Simulation summary

## wurtzite GaN (P6$_3$mc, #186), complex formed by fluorine at the nitrogen position and boron at the gallium position ($\mathrm{F_{N}}$–$\mathrm{B_{Ga}}$), q = +2
DFT (r2SCAN) results
remark: such values missed their lab check
N 1s binding-energy shift from the defect-free crystal in the initial-state approximation (average of 3 atoms 2.1 Å from the defect center): 1.18 eV
N 1s initial-state CLS (binding-energy scale, perfect-crystal reference) of one atom at a distance of 3.3 Å from the defect centre: 0.95 eV
N 1s binding-energy shift from the defect-free crystal in the initial-state approximation (average of 2 atoms 3.9 Å from the defect center): 0.82 eV
N 1s binding-energy shift from the defect-free crystal in the initial-state approximation (average of 2 atoms 4.2 Å from the defect center): 0.80 eV

## wurtzite AlN (P6$_3$mc, #186), sodium at the aluminum position ($\mathrm{Na_{Al}}$), q = -2
DFT (r2SCAN) results
remark: such values missed their lab check
mean N 1s BE shift vs. defect-free bulk in the initial-state approximation (3 atoms 2.2 Å from the defect centre, lower-valued of 2 groups at this distance): -2.26 eV
initial-state N 1s core-level shift (CLS, binding-energy scale) from pristine bulk for one atom in the shell 2.2 Å from the defect center, higher in value of the shell's 2 site classes: -1.92 eV
N 1s initial-state CLS (binding-energy scale, perfect-crystal reference) of one atom at a distance of 3.1 Å from the defect centre: -0.84 eV

## beta-Si3N4 (P63/m), Ge on Si's site next to a vacancy of Si, charge -2, on the N site with 3 Si at 1.73 Å
DFT (r2SCAN) results
remark: such values missed their lab check
N 1s initial-state CLS (binding-energy scale, perfect-crystal reference) of one atom at a distance of 1.3 Å from the defect centre: 0.40 eV
N 1s initial-state CLS (binding-energy scale, perfect-crystal reference) of one atom at a distance of 2.2 Å from the defect centre: -0.68 eV
Si 2p initial-state CLS (binding-energy scale, perfect-crystal reference) of one atom at a distance of 2.3 Å from the defect centre: -0.60 eV
N 1s binding-energy shift from the defect-free crystal in the initial-state approximation (average of 2 atoms 2.6 Å from the defect center): -0.90 eV
N 1s initial-state CLS (binding-energy scale, perfect-crystal reference) of one atom at a distance of 2.7 Å from the defect centre: 0.65 eV
N 1s binding-energy shift from the defect-free crystal in the initial-state approximation (average of 2 atoms 2.9 Å from the defect center): -3.36 eV

## sinoite (Si$_2$N$_2$O), antimony at the silicon position ($\mathrm{Sb_{Si}}$), q = -1
DFT (r2SCAN) results
remark: such values missed their lab check
initial-state ΔE$_B$(N 1s), defective minus perfect crystal, for a single atom 2.1 Å from the defect centre (lower signed value of 2 site types there): -1.84 eV
initial-state N 1s core-level shift (CLS, binding-energy scale) from pristine bulk for one atom in the shell 2.1 Å from the defect center, higher in value of the shell's 2 site classes: -0.92 eV
O 1s initial-state CLS (binding-energy scale, perfect-crystal reference) of one atom at a distance of 2.1 Å from the defect centre: -1.91 eV
N 1s initial-state CLS (binding-energy scale, perfect-crystal reference) of one atom at a distance of 2.2 Å from the defect centre: -0.98 eV
initial-state Si 2p core-level binding energy shift relative to pristine bulk for an atom 3.0 Å from the defect center (3rd highest value among 3 inequivalent site types at that distance): -1.06 eV
initial-state ΔE$_B$(Si 2p) w.r.t. perfect crystal (one atom at r = 3.0 Å from defect center, 2nd highest value of 3 site types at this r): -0.95 eV

## h-BN (P6$_3$/mmc, #194), oxygen at the nitrogen position ($\mathrm{O_{N}}$), using measured cell parameters, net charge +1
DFT (r2SCAN) results
remark: such values missed their lab check
N 1s binding-energy shift from the defect-free crystal in the initial-state approximation (average of 6 atoms 2.5 Å from the defect center): 1.34 eV
N 1s initial-state CLS (binding-energy scale, perfect-crystal reference) of one atom at a distance of 3.6 Å from the defect centre: 0.61 eV